Computed values

With DFT (r2SCAN), we obtain for Si-site Al adjacent to a N-site vacancy in Si<sub>2</sub>N<sub>2</sub>O in Cmc2<sub>1</sub>, No. 36 (in its lowest form at each charge) (remark: the supercell may bias an open shell's anisotropy; not checked against measurements) a slope of the formation energy with tensile biaxial strain in the (001) plane (charge -1, Fermi level at the valence band top) of -22 meV/% and a slope of the formation energy with tensile strain under uniaxial stress along [100] (charge -1, Fermi level at the valence band top) of -53 meV/%.
Calculations on Ag at an interstitial site in corundum (Al<sub>2</sub>O<sub>3</sub>) (in its lowest form at each charge) with DFT (r2SCAN) (remark: the supercell may bias an open shell's anisotropy; not checked against measurements) yield a slope of the formation energy with tensile biaxial strain in the (001) plane (charge +2, Fermi level at the valence band top) of -192 meV/%, a slope of the formation energy with tensile strain under uniaxial stress along [100] (charge +2, Fermi level at the valence band top, minimum over orientations) of -93 meV/% and a slope of the formation energy with tensile strain under uniaxial stress along [100] (charge +2, Fermi level at the valence band top, maximum over orientations) of -55 meV/%.
With HSEsol, we obtain for Hf-site In adjacent to Hf-site Ta in monoclinic HfO<sub>2</sub> (in its lowest form at each charge) (remark: the supercell may bias an open shell's anisotropy; not checked against measurements) a slope of the formation energy with tensile biaxial strain in the (001) plane (charge +1, Fermi level at the valence band top) of 37 meV/% and a slope of the formation energy with tensile strain under uniaxial stress along [100] (charge +1, Fermi level at the valence band top) of 23 meV/%.
With HSEsol, we obtain for Sn-site Al adjacent to Sn-site Ta in rutile SnO<sub>2</sub> in P4<sub>2</sub>/mnm, No. 136 (in its lowest form at each charge) (remark: the supercell may bias an open shell's anisotropy; not checked against measurements) a slope of the formation energy with tensile biaxial strain in the (001) plane (charge +1, Fermi level at the valence band top) of 95 meV/% and a slope of the formation energy with tensile strain under uniaxial stress along [100] (charge +1, Fermi level at the valence band top) of 19 meV/%.
Calculations on Zr-site Sc adjacent to Zr-site Ta in monoclinic ZrO<sub>2</sub> (in its lowest form at each charge) with hybrid DFT (HSE06) (remark: the supercell may bias an open shell's anisotropy; not checked against measurements) yield a slope of the formation energy with tensile biaxial strain in the (001) plane (charge +1, Fermi level at the valence band top) of 91 meV/% and a slope of the formation energy with tensile strain under uniaxial stress along [100] (charge +1, Fermi level at the valence band top) of 39 meV/%.
With DD-r2SCAN, we obtain for Ni on Mg's site in MgO in Fm-3m (in its lowest form at each charge) (remark: the supercell may bias an open shell's anisotropy; not checked against measurements) a slope of the formation energy with tensile biaxial strain in the (001) plane (charge +1, Fermi level at the valence band top, minimum over orientations) of 7 meV/%, a slope of the formation energy with tensile biaxial strain in the (001) plane (charge +1, Fermi level at the valence band top, maximum over orientations) of 76 meV/%, a slope of the formation energy with tensile strain under uniaxial stress along [110] (charge +1, Fermi level at the valence band top, minimum over orientations) of 3 meV/% and a slope of the formation energy with tensile strain under uniaxial stress along [110] (charge +1, Fermi level at the valence band top, maximum over orientations) of 36 meV/%.
Calculations on Be on Ga's site next to Si on Ga's site in β-Ga2O3 in C2/m (in its lowest form at each charge) with DFT (r2SCAN) (remark: the supercell may bias an open shell's anisotropy; not checked against measurements) yield a slope of the formation energy with tensile biaxial strain in the (001) plane (charge +1, Fermi level at the valence band top) of 185 meV/% and a slope of the formation energy with tensile strain under uniaxial stress along [100] (charge +1, Fermi level at the valence band top) of 31 meV/%.
With DD-r2SCAN, we obtain for Ge-site Au in argutite (GeO<sub>2</sub>) (in its lowest form at each charge) (remark: the supercell may bias an open shell's anisotropy; not checked against measurements) a slope of the formation energy with tensile biaxial strain in the (001) plane (charge -1, Fermi level at the valence band top) of -207 meV/% and a slope of the formation energy with tensile strain under uniaxial stress along [100] (charge -1, Fermi level at the valence band top) of -54 meV/%.
With hybrid DFT (HSE06), we obtain for Ga on Si's site next to Sn on Si's site in α-quartz SiO2 in P3221 (in its lowest form at each charge) (remark: the supercell may bias an open shell's anisotropy; not checked against measurements) a slope of the formation energy with tensile biaxial strain in the (001) plane (charge 0) of -76 meV/%, a slope of the formation energy with tensile strain under uniaxial stress along [100] (charge 0, minimum over orientations) of -56 meV/% and a slope of the formation energy with tensile strain under uniaxial stress along [100] (charge 0, maximum over orientations) of -21 meV/%.